Q: What does DFT-PBE give for the Bi_Ge defect in Mg2TiGeO6 (R3) (1 in 4)?
A: The unit cell dimension a is 5.142 Å, the c-axis length is 14.02 Å, the doped-site bond distance d_avg, averaged over the 6 nearest neighbours is 2.226 Å and the relative change in volume per atom is 3.852 %.

Task: estimate the hybrid DFT (HSE06) result for the KGaF4 (100) surface (I-4m2) (3.7 Å film) (remark: doubtful: the result may owe much to the strain of another method's geometry).
Answer: theoretical smallest direct gap 6.823 eV

Task: estimate the DFT-PBE result for the CoMnAs2 (100) surface (Pmn21) (6.9 Å film).
Answer: net spin moment 0.75 Bohr magnetons per atom

Q: What does PET-OMat-S (machine-learned potential) give for the H_i⁰ defect in zinc blende ZnS (F-43m) (32-atom cell, Zn-rich)?
A: The defect formation enthalpy ΔH_f is 1.65 eV.

Task: estimate the DFT-PBE result for AlB4N5 (R3m).
Answer: heat of formation -1.00 eV/atom

Q: What does DFT (r2SCAN) give for the TiRhCoAl (110) surface (P4mm) (6.4 Å film) (remark: doubtful: it includes the strain energy of another functional's geometry)?
A: The surface energy is 1.83 J/m².

Q: What does DFT (r2SCAN) give for N substituting for C (next to 6 Hf) in HfNbAlC (P-3m1) (1 in 8)?
A: The DOS within ~0.4 eV of E_F is 0.322 states/eV per atom.

Task: estimate the DFT-PBEsol result for Sc5AlIn2N8 (P2).
Answer: hole effective mass (harmonic mean over directions) 0.652 mₑ and ΔH_mix relative to Sc5Al3N8 (Cmm2) and Sc5In3N8 (Cmm2) 14.40 meV/atom

Q: What does MACE-MPA-0 (machine-learned potential) give for GaIn2P2As (Cm)?
A: The heat of formation is -0.27 eV/atom.

Task: estimate the DFT-PBE result for In2Ga4AsN5 (Cm).
Answer: theoretical density 6.079 g/cc, mean NN distance 2.051 Å, unit cell dimension a 18.21 Å, b 3.439 Å, c-axis length 5.701 Å and β angle of the conventional unit cell 90.11 °

Task: estimate the DFT-PBEsol result for the (010) surface of CoNiRu (Imm2) (7.1 Å film).
Answer: DOS within ~0.2 eV of E_F 1.769 states/eV per atom

Q: What does rev-vdW-DF2 give for the ordered Hf0.5Ti0.5N (110) surface (P4/mmm) (4.4 Å film)?
A: The theoretical VBM–CBM gap is 0.00 eV.

Task: estimate the GLLB-SC result for a 2D sheet of SnGeSSe (Pm) (2 layers).
Answer: theoretical smallest direct gap 1.740 eV

Q: What does DFT-PBEsol give for the H_C defect (site 5 of 5) in C5Si7 (P3m1) (5% H) (remark: doubtful: the cells may differ in a second way, such as a distortion that only some of them made, so their differences needn't come from the stated change)?
A: The DOS within ~0.4 eV of E_F is 0.164 states/eV per atom.

Task: estimate the DFT-PBE result for the SnGe2SeTe2 (11-20) surface (P3m1) (8.4 Å film) (remark: doubtful: it includes the strain energy of another functional's geometry).
Answer: surface energy 0.15 J/m²

Task: estimate the DFT (r2SCAN) result for the Li_i⁰ defect in zinc-blende InSb (F-43m) (32-atom cell, Sb-rich) (remark: doubtful).
Answer: defect formation enthalpy ΔH_f -0.50 eV